Calculations on WZrHf<sub>2</sub>N<sub>4</sub> in Pmm2 with HSE06 yield a calculated band gap of 0.00 eV.
Calculations on Pt5In in P2/m with WC yield a calculated band gap of 0.00 eV.